{"compound": "Co3Ga/a-HfO2", "method": "r²SCAN with HSE06 band edges", "remark": "a learned potential made the glass; doubtful", "Schottky barrier to the valence band [eV]": 3.802}
{"compound": "Hf(0001) on HfO2(111) (baddeleyite structure)", "method": "r²SCAN+rVV10", "remark": "this method failed a lab check: a work of adhesion's change between two substrates", "interfacial work of separation [J m⁻²]": 2.29, "work of adhesion Wad (at most 2γ_metal) [J m⁻²]": 2.29, "contact angle [°]": 87}
{"compound": "Sc5Sn3–InP(001) interface", "method": "r²SCAN with HSE06 band edges", "remark": "this method failed its lab check", "Schottky barrier to the conduction band [eV]": 0.18, "Schottky barrier to the valence band [eV]": 1.16}
{"compound": "GaSe(0001) [P63/mmc]/tetragonal AlInP2(112) [zincblende (110)] stack", "method": "r²SCAN+rVV10 with HSE06 band edges", "ΔEv (GaSe relative to AlInP2) [eV]": 0.30, "ΔEc (GaSe relative to AlInP2) [eV]": -0.09}
{"compound": "substitutional Sb on the Ge site at the NiGe(010)/Ge(001) interface", "system": "at a coverage of 1.55 × 10¹⁴ atoms cm⁻²", "method": "DFT-HSE06", "remark": "a lone dopant may differ; an idealized interface; the same calculation in r2SCAN failed its lab check", "electron Schottky barrier height [eV]": 0.47, "barrier height for hole injection from the contact [eV]": 0.28}
{"compound": "monoclinic CaTiSiO5(100)/hexagonal K3P(10-11) stack", "method": "r²SCAN+rVV10 with HSE06 band edges", "ΔEv (CaTiSiO5 relative to K3P) [eV]": -3.80, "ΔEc (CaTiSiO5 relative to K3P) [eV]": 0.07}
{"compound": "monolayer TiS3 in contact with Td-WTe2", "method": "r²SCAN+rVV10 with HSE06 band edges", "remark": "this method failed a lab check: a barrier's change between two contacts, against spectra", "Schottky barrier to the conduction band [eV]": 0.36, "Schottky barrier to the valence band [eV]": 0.755}
{"compound": "IrSi–Si(111) interface, with Al segregation", "method": "DFT-r2SCAN", "interfacial energy per unit area (γ_int) [J m⁻²]": 0.61}
{"compound": "V3Si on Si(111), with segregated Al", "method": "DFT-r2SCAN", "interfacial energy per unit area (γ_int) [J m⁻²]": 0.71}
{"compound": "junction between GaN and InAlN (6.25% In) (substrate: GaN(0001))", "method": "HSE06 + SOC", "ΔEc (In0.0625Al0.9375N relative to GaN) [eV]": 0.978, "calculated energy gap of GaN [eV]": 3.223, "calculated energy gap of In0.0625Al0.9375N [eV]": 4.718}
{"compound": "cubic CoSi2(111) on cubic ZrRu(110)", "method": "r²SCAN+rVV10", "interfacial work of separation [J m⁻²]": 4.08, "minimum interfacial distance [angstrom]": 2.33, "CPD [eV]": 0.92}
{"compound": "P-3m1 Co2AlSi2(01-11) on I-42m Cu2CdSiTe4(001)", "method": "r²SCAN+rVV10 with HSE06 band edges", "remark": "this method failed a lab check: a barrier's change between two metals on one substrate", "Schottky barrier to the conduction band [eV]": 0.49, "Schottky barrier to the valence band [eV]": 0.64}
{"compound": "cubic Ca(100) on chalcopyrite-type CuPN2(101)", "method": "r²SCAN+rVV10", "minimum interfacial distance [angstrom]": 2.24, "interface dipole [eV]": -1.85}
{"compound": "junction between AlGaAs (12.5% Al) and InAlP (25% In) (substrate: GaP0.75Sb0.25(001))", "method": "HSE06 + SOC", "ΔEc (In0.25Al0.75P relative to Al0.125Ga0.875As) [eV]": -0.199, "ΔEv (Al0.125Ga0.875As relative to In0.25Al0.75P) [eV]": 0.850, "calculated energy gap of Al0.125Ga0.875As [eV]": 1.485, "calculated energy gap of In0.25Al0.75P [eV]": 2.137}
{"compound": "trigonal TiTe2(0001) on fcc Pb(111)", "method": "r²SCAN+rVV10", "interfacial work of separation [J m⁻²]": 0.60, "minimum interfacial distance [angstrom]": 3.27, "CPD [eV]": 1.23}
{"compound": "Al(001) on a SrF2(111) (fluorite type) substrate", "method": "r²SCAN+rVV10", "equilibrium interface separation deq [angstrom]": 2.18}
{"compound": "tetragonal Ni3P(110)/sodalite-type Ca4Al6O13(100) interface", "method": "r²SCAN+rVV10 with HSE06 band edges", "remark": "this method failed a lab check: a barrier's change between two metals on one substrate", "Schottky barrier to the conduction band [eV]": 1.93, "Schottky barrier to the valence band [eV]": 3.67}
{"compound": "cubic ZnSe(110)/rhombohedral InF3(01-12) stack", "method": "r²SCAN+rVV10 with HSE06 band edges", "ΔEv (ZnSe relative to InF3) [eV]": 4.64, "ΔEc (ZnSe relative to InF3) [eV]": 0.54}
{"compound": "P63/mmc Ti3Al(10-10) on F-43m BAs(110)", "method": "r²SCAN+rVV10", "remark": "this method failed a lab check: work of separation", "interfacial work of separation [J m⁻²]": 3.26}
{"compound": "Immm V3B4(001) on Pmc21 AlGaN2(010) [wurtzite (10-10)]", "method": "r²SCAN+rVV10 with HSE06 band edges", "remark": "this method failed a lab check: a barrier's change between two metals on one substrate", "Schottky barrier to the conduction band [eV]": 2.03, "Schottky barrier to the valence band [eV]": 2.36}
{"compound": "AuCu3-type TmIn3(110) on trigonal Sm2O2S(01-11)", "method": "r²SCAN+rVV10", "remark": "this method failed a lab check: work of separation", "interfacial work of separation [J m⁻²]": 1.26}
{"compound": "tetragonal ZrH2(101) on orthorhombic Y3GaO6(110)", "method": "r²SCAN+rVV10", "minimum interfacial distance [angstrom]": 2.22, "interface dipole [eV]": 1.49}
{"compound": "Cu(001) on IrO2(101) (rutile structure)", "method": "r²SCAN+rVV10", "interfacial work of separation [J m⁻²]": 2.41, "work of adhesion Wad (at most 2γ_metal) [J m⁻²]": 2.41, "contact angle [°]": 79, "equilibrium interface separation deq [angstrom]": 1.53}
{"compound": "largely disordered Pt3Zr/a-ZrO2, with 4.5 O/nm² at the interface", "method": "r²SCAN with HSE06 band edges", "remark": "a learned potential made the glass; doubtful", "Schottky barrier to the valence band [eV]": 2.998}